DFT-r2SCAN run on cubic ordered MnRu2Sb0.25As0.75 [Pm-3m, #221], under uniaxial strain of -0.75% in the [001] direction finished: magnetic moment per atom = 1.00 Bohr magnetons per atom
HISS run on monoclinic GaFeInF6 [C2, #5], ↑↑↓↓ finished: calculated band gap = 4.88 eV